First-principles data

We ran rVV10 on As$_{6}$Ta$_{5}$W [No. 38] (remark: doubtful: it includes the strain energy of another functional's geometry) and found that its WAs–TaAs mixing energy (Cmcm endmembers as reference) is -12.45 meV per atom.